Calculated properties

HSE06 hybrid DFT run on molybdenum hydride (Mo₂H) (space group I4₁/amd) finished: formation enthalpy = 0.15 eV/atom
r²SCAN+SOC run on SrCaAuAg intermetallic (space group F-43m) finished: formation enthalpy = -0.51 eV/atom
optPBE-vdW run on ordered Hf₀.₂₅Zr₀.₅Ti₀.₂₅O₂ (space group P-42m), +1% equibiaxial strain in (100) finished: strain energy E_s = 2.543 meV per atom, average in-plane stress (σ_xx + σ_yy)/2 (tensile > 0) = 3.888 GPa
LAK run on SrAsH (space group P2₁/m), +1.6% equibiaxial strain in (010) finished: calculated band gap E_g = 1.10 eV
MS2 run on BeCd₃Te₂Se₂ (space group Cmm2) finished: electron effective mass = 0.13 m_0
DFT (PBEsol) run on strontium platinum arsenide (SrPtAs) (space group P6₃/mmc) (remark: doubtful) finished: ab-plane electron-phonon resistivity at 300 K = 36.90 μΩ·cm, c-axis resistivity due to electron-phonon scattering at 300 K = 389.1 μΩ·cm, λ_ep = 0.860, mean free path l_e of conduction electrons at 300 K = 2.850 nm
r2SCAN meta-GGA run on ordered RbAuSe₁.₅S₀.₅ (space group Amm2) finished: unit cell dimension a = 3.675 angstrom, b-axis lattice constant = 11.17 angstrom, c-axis lattice parameter = 11.38 angstrom, D_calc = 5.925 g/cm³, average nearest-neighbor distance ⟨d_NN⟩ = 2.712 angstrom
HSE06 hybrid DFT run on LuSeF (space group Cmcm) finished: calculated band gap E_g = 3.43 eV
PET-MAD-S 1.6 (machine-learned potential) run on Sr2CN2BrI (space group Cm) finished: K_0 = 28 GPa
r2SCAN meta-GGA run on lanthanum yttrium oxide (La₂YO₃) (space group P-3m1), +2.4% equibiaxial strain in (0001) finished: lowest zone-center optical phonon frequency (negative if imaginary) = 105.1 cm⁻¹
evGW0@r²SCAN run on CsBrF2 (space group Pnnm), +1.5% biaxial strain in the (010) plane, other dimensions held finished: calculated smallest direct gap = 8.305 eV
HSE06 hybrid DFT run on RbClF2 (space group R-3m) finished: calculated band gap E_g = 5.34 eV